DFT results

Q: What does r2SCAN+rVV10//rev-vdW-DF2 give for the reaction Ru(dmbd)(CO)3* → Ru(CO)3* + dmbd* on Ru(0001) precovered with 0.6 dmbd per nm² (1.59 nm² cell, dmbd: 2,3-dimethylbutadiene) (remark: the same calculation in rev-vdW-DF2 missed its lab check on clean surfaces' barriers; the clean surface's value is doubtful; DFT didn't follow the whole path)?
A: The ΔE$_{TS}$ relative to the clean surface (gas-phase reference for both) is 0.21 eV.

Task: estimate the optB88-vdW//rev-vdW-DF2 result for N$_2$H$_4$* decomposition to 2 NH$_2$* on the (110) surface of molybdenum already carrying 2.3 cyclopentadienyl (Cp) groups per square nanometer (1.75 nm² cell) (remark: the same calculation in rev-vdW-DF2 missed its lab check on clean surfaces' barriers; the clean surface's cell may differ in width).
Answer: ΔE$_{TS}$ relative to the clean surface (gas-phase reference for both) 0.37 eV

Q: What does RPBE//rev-vdW-DF2 give for H$_2$ dissociation (H$_2$* → 2 H*) on Ir(111) with 1.9 preadsorbed CH$_2$CHCH$_2$ per nm² (1.03 nm² cell) (remark: the saddle is mainly another motion than the bond's breaking; the clean surface's value is doubtful)?
A: The ΔE$_{TS}$ relative to the clean surface (gas-phase reference for both) is 0.11 eV.

Q: What does rev-vdW-DF2 give for the reaction ZnCl2* → ZnCl* + Cl* on Rh(111) precovered with 11.9 Zn per nm² (1.01 nm² cell) (remark: this method missed its lab check on clean surfaces' barriers; the surface itself rearranges; the clean surface's value is doubtful)?
A: The ΔE$_{TS}$ relative to the clean surface (gas-phase reference for both) is -1.14 eV.

Task: estimate the optB88-vdW//rev-vdW-DF2 result for the reaction Si3H8* → SiH3SiH2SiH2* + H* on Si-terminated tetragonal MoSi2(112) precovered with 12.1 O per nm² (1.24 nm² cell) (remark: the same calculation in rev-vdW-DF2 missed its lab check on clean surfaces' barriers; the layer has a lower arrangement that the search missed; the surface itself rearranges; may include a further rebuilding of the surface; the saddle is mainly another motion than the bond's breaking; it binds differently on the clean surface).
Answer: ΔE$_{TS}$ relative to the clean surface (gas-phase reference for both) 0.23 eV

Task: estimate the RPBE//rev-vdW-DF2 result for Al(CH$_3$)$_3$_ad → Al(CH$_3$)$_2$_ad + CH$_3$_ad on CuAl$_2$(001) (θ phase, Al-terminated, 6.8 preadsorbed CH$_3$/nm²) (1.46 nm² cell) (remark: the surface itself rearranges; the layer rearranges into a higher form than its reference, and a lower one may exist; it binds differently on the clean surface).
Answer: ΔE$_{TS}$ relative to the clean surface (gas-phase reference for both) 2.32 eV

Task: estimate the optB88-vdW//rev-vdW-DF2 result for the reaction Si2H6* → SiH3SiH2* + H* on Si-terminated CoSi2(111) precovered with 5.4 SiCl per nm² (1.12 nm² cell) (remark: the same calculation in rev-vdW-DF2 missed its lab check on clean surfaces' barriers; the clean surface's value is doubtful; it binds differently on the clean surface).
Answer: ΔE$_{TS}$ relative to the clean surface (gas-phase reference for both) 0.59 eV

Task: estimate the RPBE//rev-vdW-DF2 result for the reaction Al(CH3)3* → Al(CH3)2* + CH3* on Al/Ni-terminated NiAl(110) precovered with 1.2 acac per nm² (1.64 nm² cell, acac: acetylacetonate) (remark: the clean surface's cell may differ in width).
Answer: ΔE$_{TS}$ relative to the clean surface (gas-phase reference for both) 0.06 eV